First-principles data

We ran PBEsol on B1 PuS and found that its electronic density of states near the Fermi level (within about 0.4 eV) is 2.776 states/eV per atom, its spin polarization near the Fermi level is 87.69 %, its isotropic shear modulus μ (Hill approximation) is 51.06 GPa, its E_VRH is 128.6 GPa, its elastic stiffness c11 is 246.5 GPa and its elastic stiffness c12 is 10.15 GPa.

When a neutral Ge-on-Cu antisite (site 2 of 3) in Cu5Ge (space group C2/m) (36-atom cell) is calculated with r2SCAN, the electronic density of states near the Fermi level (within about 0.4 eV) is 0.280 states/eV per atom.

We ran r2SCAN on a neutral La-on-Ca antisite (LaCa) in BaCa2LaAg4 (space group No. 166) (32 atoms/cell) and found that its electronic density of states near the Fermi level (within about 0.4 eV) is 0.704 states/eV per atom.

When ordered Hf0.75Zr0.25MoSi (space group No. 6) is calculated with r2SCAN+SOC, the electronic density of states near the Fermi level (within about 0.4 eV) is 0.414 states/eV per atom.

When Ag at the In position (AgIn) in SrMg2PtIn (space group No. 107) (1 out of 5) is calculated with PBEsol, the electronic density of states near the Fermi level (within about 0.4 eV) is 0.504 states/eV per atom.

We ran PBEsol on Sc3Ir2NiSn3 (space group No. 189) (remark: doubtful) and found that its electronic density of states near the Fermi level (within about 0.4 eV) is 0.310 states/eV per atom.

We ran HSE06 on O substituting for N (site 3 of 6) in Ta3Nb4CN6 (space group I4mm) (16.7% O) and found that its electronic density of states near the Fermi level (within about 0.4 eV) is 0.323 states/eV per atom.

We ran GFN1-xTB (tight binding) on Sb at the S position (SbS) (site 7 of 7) in ordered NbWS3.5Se0.5 (space group No. 156) (4.76% Sb doping) (remark: doubtful: it relaxed to a cell whose proportions differ from the given one's by over 8%) and found that its electronic density of states near the Fermi level (within about 0.4 eV) is 0.631 states/eV per atom.

When Si substituting for Ga (site 1 of 3) in FeGa (space group R-3m) (1 in 13) is calculated with r2SCAN, the electronic density of states near the Fermi level (within about 0.4 eV) is 0.446 states/eV per atom, the spin polarization near the Fermi level is -54.93 %, the total spin moment ms of the cell is 29.95 Bohr magnetons and the maximum spin magnetic moment on a single atom is 2.651 Bohr magnetons.

When In at the Ge position (InGe) (site 2 of 3) in Ge5Te6 (space group No. 12) (1 out of 15) is calculated with r2SCAN, the electronic density of states near the Fermi level (within about 0.4 eV) is 0.410 states/eV per atom.

We ran r2SCAN on a neutral Rh-on-V antisite in Hf2V3Rh (space group R-3m) (24-atom cell) and found that its electronic density of states near the Fermi level (within about 0.4 eV) is 0.833 states/eV per atom.

We ran PBEsol on a neutral missing Co atom (VCo) in Co8NiB2Si4 (space group No. 121) (30 atoms/cell) and found that its electronic density of states near the Fermi level (within about 0.4 eV) is 0.821 states/eV per atom.